Computed values

1. Al at the Σ13 (431)[-111] STGB in fcc Cu, substituting for Cu 1.3 Å from the boundary plane, one solute atom per 0.98 nm²: DFT (r2SCAN) (remark: this method missed its lab check) E_seg vs. substitutional solute in bulk Cu (E_seg < 0: segregation favored) -0.05 eV